compound  case  theory  remark  lowest segregation energy, referenced to a substitutional site in bulk W (negative values favour segregation) [eV]
F-doped Σ19 (116)[11̄0] symmetric tilt grain boundary in bcc W  A = 0.62 nm² per solute  r2SCAN  this method missed its lab check  -3.92